Simulation summary

crystal, case, method, remark, result
F on O's site in amorphous In-Ga oxide (In:Ga = 1:2), mean over 3 sites with 2 In + 1 Ga around the replaced O, DFT-HSE06, a learned potential made the glass; not checked against measurements, "reaction energy for filling the oxygen vacancy with ½F2 (charge state +2 → +1, Fermi level at the CBM, negative if favorable) -5.21 eV"
Cl_O in amorphous In-Zn oxide (In:Zn = 1:3), "at an O site originally bonded to Zn at 2.02 Å, In at 2.11 Å, In at 2.11 Å, In at 2.45 Å", DFT-HSE06, a learned potential made the glass; not checked against measurements; one site in one model, "reaction energy for filling the oxygen vacancy with ½Cl2 (charge state +2 → +1, Fermi level at the CBM, negative if favorable) -0.69 eV"
F_O in amorphous In-Zn oxide (In:Zn = 1:5), "at an O site originally bonded to Zn at 1.96 Å, Zn at 1.99 Å, Zn at 2.01 Å, Zn at 2.09 Å", HSE06 (relaxed in HSE06), a learned potential made the glass; not checked against measurements; one site in one model; includes a lasting rearrangement of the glass, "reaction energy for filling the oxygen vacancy with ½F2 (charge state 0 → +1, Fermi level at the CBM, negative if favorable) -5.12 eV; reaction energy for filling the oxygen vacancy with ½F2 (charge state +2 → +1, Fermi level at the CBM, negative if favorable) -4.55 eV"
Cl on O's site in amorphous In-Zn oxide (In:Zn = 2:1), "at an O site originally bonded to Zn at 1.96 Å, Zn at 2.04 Å, In at 2.13 Å, In at 2.20 Å", DD-PBE0, a learned potential made the glass; not checked against measurements; one site in one model, "reaction energy for filling the oxygen vacancy with ½Cl2 (charge state 0 → +1, Fermi level at the CBM, negative if favorable) -1.71 eV; reaction energy for filling the oxygen vacancy with ½Cl2 (charge state +2 → +1, Fermi level at the CBM, negative if favorable) -1.64 eV"